formula, space group, system, theory, remark, result
monoclinic hafnium dioxide, -, "In_Hf-S_O, charge 0, spin 1/2, on the O site with 3 Hf at a mean 2.08 Å, about C1 symmetry, nucleus: O with 4 Hf at 2.15 to 2.24 Å, 2.85 Å from the atom with the most spin", hybrid DFT (HSE06), this charge is never the stable one, "isotropic hyperfine interaction with the oxygen-17 nucleus -12.4 MHz; axial component of the ¹⁷O hyperfine tensor, (A∥ − A_iso)/2 -5.84 MHz; e²qQ/h for ¹⁷O -0.61 MHz; electric field gradient asymmetry parameter 0.40; local spin population from Voronoi analysis 0.038 electrons; PAW-sphere s spin population of the atom 0.002 electrons"
zinc-blende GaP, F-43m, "Ga on P's site, net spin 1 μB at charge -1 and 0 μB at charge -2", DD-r²SCAN, such values missed their lab check, "vertical emission energy for radiative capture of an electron by the defect in charge state -1 0.83 eV; Franck-Condon photoionization energy for electron release from charge -2 1.37 eV; vertical emission energy for radiative capture of a hole by the defect in charge state -2 0.99 eV; vertical optical ionization energy, hole to the valence band, initial charge state -1 1.53 eV"
alpha-quartz silicon dioxide, -, "point defect Te_O, charge +1, spin 1/2, about C1 symmetry, nucleus: O with 2 Si at 1.60 to 1.62 Å, 3.07 Å from the atom with the most spin", hybrid DFT (HSE06), -, smallest-magnitude principal value of the ¹⁷O hyperfine tensor -2.33 MHz; ¹⁷O HFC principal value A_ii (second largest in magnitude) -2.61 MHz; largest-magnitude principal value of the ¹⁷O hyperfine tensor -12.4 MHz; core-polarisation term of the isotropic ¹⁷O HFCC 2.39 MHz
Al3Ni2, "P-3m1, No. 164", "freestanding NW (wire axis ∥ [2-1-10], D = 1.08 nm), 27 atoms per unit cell, composition Al16Ni11, T = 300 K, transport along the wire axis, projected onto atomic spheres", DFT (r2SCAN), -, fraction of the ballistic conductance carried by undercoordinated atoms 78.0 %
amorphous In-Ga-Zn oxide (In:Ga:Zn = 1:1:4), -, "O atom (neighbours Zn at 1.99 Å (which has 4 O), Zn at 2.07 Å (3 O), In at 2.11 Å (5 O), In at 2.22 Å (6 O); 3.22 Å from the defect) at an O vacancy (charge 0; the missing O was bonded to 4 Zn; nearest metals Zn at 1.6 Å, Zn at 1.7 Å, Zn at 1.8 Å, Zn at 1.8 Å and Ga at 3.5 Å)", DFT (r2SCAN), not checked against measurements; a learned potential made the glass; with the core hole its sign may differ, initial-state O 1s core-level shift (CLS) from the mean O binding energy in the defect-free film 0.35 eV; initial-state oxygen 1s core-electron binding energy minus that of the same atom without the defect 0.08 eV
gaseous MoF2(OH), -, name: difluoro(hydroxo)molybdenum, binary-encounter-Bethe (BEB) theory on Hartree-Fock orbitals with an ωB97M-V threshold, not checked against measurements, electron-impact total ionization cross section (TICS) at 10 eV 0.0595 Å²; electron-impact total ionization cross section (TICS) at 12 eV 0.280 Å²; electron-impact total ionization cross section (TICS) at 15 eV 0.683 Å²; electron-impact total ionization cross section (TICS) at 20 eV 1.86 Å²
reaction 5/3 Ni2Al3(s) + NiCl2(g) → 13/3 NiAl(s) + 1/3 [AlCl3]2(g), -, -, optB88-vdW//rev-vdW-DF2, "this method missed its lab check, putting depositions too far uphill", "ZPE-uncorrected reaction energy (electronic energies only) -4.19 eV; thermodynamic driving force as ΔG of reaction at 200 °C, each gas at 1 bar -3.68 eV; thermodynamic driving force as ΔG of reaction at 300 °C, each gas at 1 bar -3.57 eV; thermodynamic driving force as ΔG of reaction at 400 °C, each gas at 1 bar -3.47 eV"
amorphous gallium-zinc oxide (2:1 Ga:Zn), -, "O atom (bonded to 3 Ga; 3.33 Å from the defect) at interstitial H (charge +1; as a hydroxyl; nearest metals Ga at 2.4 Å, Zn at 2.5 Å, Ga at 2.6 Å, Ga at 3.0 Å and Ga at 3.1 Å)", DFT (r2SCAN), "not checked against measurements; a learned potential made the glass; without the cell's charged background, about 0.2 eV higher per unit of positive charge; with the core hole its sign may differ", initial-state O 1s core-level shift (CLS) from the mean O binding energy in the defect-free film 0.35 eV; initial-state oxygen 1s core-electron binding energy minus that of the same atom without the defect 0.05 eV
(0001) face of beta-Si3N4 carrying 6.0 NH2 and 6.0 NH groups per square nanometer, -, "etch step (*N)HfF3 + HF(g) + H2O(g) → *NH + HfF4(g) + H2O(g) (HF breaking the last Hf-N back bond, with H2O as the proton's relay; once the site has reacted with 2 HF; Hf in place of the reacting Si atom; the site also has a dative bond to *NH2), 1.50 nm² supercell", r²SCAN+rVV10, -, newly formed N–H bond distance in the product state 1.01 Å
diamond cubic Si, Fd-3m, "Au on Si's site next to Ga on Si's site, charge 0, spin 1, about C3v symmetry, nucleus: Si with 3 Si at 2.34 to 2.37 Å and 1 Ga at 2.39 Å, 4.01 Å from the atom with the most spin, mean of 3 alike", r²SCAN on HSE06 geometries, the ground state is unsure, local spin population from Voronoi analysis 0.028 electrons
zinc blende indium(III) phosphide, "F-43m, No. 216", "P_In-Si_In, charge +2, spin 1/2, about Cs symmetry, nucleus: P with 1 P at 2.25 Å and 3 In at 2.63 to 2.66 Å, 4.29 Å from the atom with the most spin", PBEsol on HSE06 geometries, -, local spin population from Voronoi analysis 0.078 electrons
otherwise hydrogen-terminated diamond (111), -, "reaction CH3* + H* → CH4(g) (recombinative desorption) at two neighbouring top atoms (C-CH3 and C-H), 0.88 nm² surface cell", r²SCAN+rVV10, not checked against measurements, E(separated products) − E(initial state) 3.14 eV
gas-phase reaction Hf(CH3)2Cp2 + cyclo[OSiH2OSiH2OSiH2OSiH2] → Hf(OSiH2OSiH2OSiH2OSiH2(cyclo[CHCHCHCHCH]))(CH3)2Cp, -, second reactant: a molecular model of a siloxane ring of four Si; surface modeled: silica, transition-state theory with Eckart tunneling on PW6B95-D3(BJ)//ωB97X-D3(BJ), "not checked against measurements; another of the model's groups binds in the highest saddle, which may lie too low", "log10 rate constant (cm3 molecule-1 s-1, 100 °C, high-P limit) -37.5; log10 rate constant (cm3 molecule-1 s-1, 200 °C, high-P limit) -33.2; log10 rate constant (cm3 molecule-1 s-1, 300 °C, high-P limit) -30.3; log10 rate constant (cm3 molecule-1 s-1, 400 °C, high-P limit) -28.2"
Ru(0001) covered by a quarter monolayer of hcp-hollow O in a (2×2) structure, -, "band of the antisymmetric C-H stretch of CH3 bonded to In (4 modes per cell) at the reacting site after the step InMe3 → InMe2* + Me*, 1.0 nm² supercell", r²SCAN+rVV10, such values missed their lab check in r2SCAN+rVV10; the product may have lower forms, min. harmonic freq. in the band 3112 cm-1; harmonic vibrational frequency of the band's highest mode 3136 cm-1
"hydroxylated α-Al2O3(0001), with 15.3 bridging OH per nm²", -, "reaction O-AlMeCl* + O3 → O-AlCl(OOOMe)* (oxidant's insertion; following O-H* + AlMe2Cl → O-AlMeCl* + CH4; the grafted Al is bonded to one O and two OH of the surface), 1.37 nm² cell", rev-vdW-DF2//r²SCAN+rVV10, not checked against measurements; a barrierless path may exist; a higher saddle may lie on the way; its electronic state is in doubt; one determinant describes ozone poorly; the saddle covers only a later part of the step, reaction barrier referenced to the starting point of the path 0.00 eV
amorphous indium-zinc oxide (1:2 In:Zn), -, "Zn atom (bonded to 4 O; 2.73 Å from the defect) at an O vacancy holding two H (charge +2; as one H on metal and a hydroxyl; the missing O was bonded to 1 In and 3 Zn; nearest metals Zn at 1.7 Å, In at 1.9 Å, Zn at 2.2 Å, Zn at 2.7 Å and In at 3.3 Å)", DFT (r2SCAN), "not checked against measurements; a learned potential made the glass; without the cell's charged background, about 0.2 eV higher per unit of positive charge; with the core hole its sign may differ", initial-state Zn 1s core-level shift (CLS) from the mean Zn binding energy in the defect-free film 0.28 eV; initial-state zinc 1s core-electron binding energy minus that of the same atom without the defect 0.14 eV
amorphous In-Ga-Zn oxide (In:Ga:Zn = 3:1:1), -, "O atom (bonded to 4 In; 3.71 Å from the defect) at an O vacancy (charge +2; the missing O was bonded to 2 In and 1 Ga; nearest metals Ga at 2.1 Å, In at 2.2 Å, In at 2.3 Å, In at 3.2 Å and Zn at 3.3 Å)", LAK on r²SCAN geometries, such values missed their lab check; a learned potential made the glass; includes a lasting rearrangement of the glass, C_Q(¹⁷O) 2.77 MHz
reaction of the SiGe model cluster SiH(GeH3)(OH)-GeH3 with HF2⁻ and NH4⁺ in water that breaks the Si–Ge bond, -, "3 extra explicit H2O, [preassociated etchant] = 1 M, associative mechanism", ωB97M-V/SMD//B3LYP-D4, this method missed its lab check, "relative free energy of the product complex (PC) at 25 °C, with the sum of the isolated reactants set to zero -90.7 kJ mol⁻¹"
a Si vacancy near the interface of Si2N2O on Si(001), -, "9.0 Å into the Si from interface 2, at a site bonded to 4 Si", hybrid DFT (HSE06), one site in one model; the defect moves or rebonds away from this site; this method missed its lab check; includes rebonding, optical (vertical) transition level ε_opt(-1→-2) above the valence band edge of Si 1.22 eV; ionic relaxation energy in charge state -2 after a vertical transition from charge state -1 0.29 eV; optical (vertical) transition level ε_opt(-2→-1) above the valence band edge of Si 0.70 eV; ionic relaxation energy in charge state -1 after a vertical transition from charge state -2 0.23 eV; configuration coordinate displacement ΔQ for the -1/-2 transition 2.4 amu^½ Å
reaction Ni(iPr-amd)2* → Ni(iPr-amd)* + iPr-amd* on Al/Ni-terminated NiAl(110) precovered with 3.0 C2H5 per nm², -, "1.64 nm² cell, iPr-amd: N,N'-diisopropylacetamidinate", harmonic transition-state theory on r²SCAN+rVV10//rev-vdW-DF2, "the same calculation in rev-vdW-DF2 missed its lab check on clean surfaces' barriers; the surface itself rearranges; DFT didn't follow the whole path; may be too fast, as any rise to the separated fragments isn't counted", "200 °C forward rate constant, log10(k/s⁻¹) 4.8; 300 °C forward rate constant, log10(k/s⁻¹) 6.3; 400 °C forward rate constant, log10(k/s⁻¹) 7.3"
adsorbed C2H5 on Me-amd-precovered (2.5 nm⁻²) Ir(111), -, "1.61 nm² cell, Me-amd: N,N'-dimethylacetamidinate", rev-vdW-DF2, this method missed its lab check on clean surfaces; the clean surface's cell may differ in width, shift in adsorption energy vs. the clean surface (positive if weaker) 0.04 eV
oxygen vacancy near the a-La2O3/a-SiO2 interface, -, "2.4 Å into the amorphous La2O3 from interface 1, total charge 0, reaction: the O vacancy + H2 → 2 H on its cations", DFT (r2SCAN), "one path at one site in one model; the start was held apart, and is no minimum; a doubtful saddle; no saddle lies above both ends; a lower spin state wasn't relaxed; not checked against measurements", forward activation energy 0.00 eV
gaseous GaH3(py), -, name: trihydrido(pyridine)gallium, binary-encounter-Bethe (BEB) theory on G0W0 levels//ωB97X-D3(BJ), not checked against measurements, electron energy at the ionization cross section maximum 74 eV
ScAl2, "Fd-3m, No. 227", "substrate-free layer, 1.07 nm thick, parallel to the (100) plane, 11-layer slab, both surfaces Al-terminated, T = 300 K, transport along the higher-conductance in-plane <110> direction", PBEsol on rescaled r²SCAN geometries, not checked against measurements, ballistic conductance per unit width G/W 5.10 G₀/nm; G_ballistic/A 0.370 ×10¹⁵ S/m²; ballistic conductance per area normalized to the bulk value 0.680; CRTA conductivity divided by the bulk value at identical τ 0.415
gas-phase dissociative ionization e⁻ + Ta(NEt)F3 → TaF3⁺ + NEt + 2 e⁻, -, -, CCSD(T)//ωB97X-D3(BJ), not checked against measurements, thermochemical threshold E_th(0 K) 14.13 eV
an O vacancy near the interface of amorphous HfO2 on amorphous In3GaZn2O8, -, 0.1 Å into the amorphous HfO2 from interface 1, hybrid DFT (HSE06), one site in one model; one charge is only metastable; the defect moves or rebonds away from this site; a lower structure may be missing; this method missed its lab check, (+2/0) charge transition level above the VBM of amorphous In3GaZn2O8 2.94 eV
Os, P63/mmc, "free-standing 0.65 nm thick (0001) film, 3 atomic layers, with 7.7 N atoms/nm² adsorbed in an ordered layer on the top face, 300 K, current along [1-100]", DFT (r2SCAN), not checked against measurements, ballistic conductance per unit width G/W 10.6 G₀/nm; G_ballistic/A 1.27 ×10¹⁵ S/m²; ballistic conductance per area normalized to the bulk value 1.13; CRTA conductivity divided by the bulk value at identical τ 0.684; ballistic conductance relative to the clean film along the same crystal direction 0.876
clean AlN(10-10) surface, -, "F atom (bonded to C; F-C 1.34 Å; one of 6 alike) of intact adsorbed octafluorocyclobutane, 1.08 nm⁻² coverage", r²SCAN ΔSCF on r²SCAN+rVV10 geometries, "not checked against measurements; less sure, as electrons probably drifted into a level that the hole pulls down", ΔBE(F 1s) vs. F bonded to C in C4F8(g) -0.47 eV; final-state effect on the F 1s core-electron binding energy shift from F bonded to C in gaseous C4F8 -0.97 eV
the reaction MoCp(CO)2(NO)* → Mo(CO)2(NO)* + (Cp)* on Mo(110) precovered with 4.6 NH per nm², -, 1.75 nm² cell, rev-vdW-DF2, "the barrier may be far too high, as the path may not begin at the reactant's lowest pose; DFT didn't follow the whole path", "d_TS(Mo-C), breaking bond 2.42 Å; absolute value of the transition-state imaginary frequency, frozen slab 75 cm-1; net atomic Bader charges summed over the adsorbate in the transition state -3.00 e; ZPE correction to the forward barrier -0.12 eV"
interstitially incorporated Nb in amorphous Ni50Ta50, -, "largest interstitial voids as initial sites, relaxed, arithmetic mean over sites", PBEsol on r²SCAN geometries, not checked against measurements; a learned potential made the glass; other atoms move most in some hops, "E_sol at the saddle point of the easiest hop, referenced to bulk Nb 2.38 eV"
amorphous In-Ga-Zn oxide (In:Ga:Zn = 10:1:1), -, "O atom (bonded to 3 In; to 3 In and 1 Zn without the defect; 2.15 Å from the defect) at an O vacancy with one H 3.6 Å away (charge -1; as H on metal; the missing O was bonded to 3 In and 1 Zn; the metals nearest to the vacant site are In at 1.7 Å, In at 2.0 Å, In at 2.3 Å, In at 3.5 Å and In at 3.9 Å)", LAK on r²SCAN geometries, "such values missed their lab check; a learned potential made the glass; it may ionize in a larger cell; metals trap two of the electrons, and in HSE06 such forms are almost never as stable as charge +1", C_Q(¹⁷O) 4.50 MHz
diamond (Fd-3m) with 0.781% of the C atoms replaced by Te (1.4×10²¹ cm⁻³), -, "periodic array of neutral dopants, at the undoped r2SCAN lattice, second-lowest competing form, site symmetry -43m", DFT (r2SCAN), not checked against measurements, energy relative to the preferred configuration with 3m site symmetry 0.38 eV; avg. NN bond length at the Te atom 1.912 Å; off-centre displacement of tellurium 0.00 Å; total spin moment per impurity 0.57 μ_B